Task: estimate the PBEsol+SOC result for Mn2FeGe (F-43m) (remark: doubtful).
Answer: magnetic moment per atom 0.5 μB per atom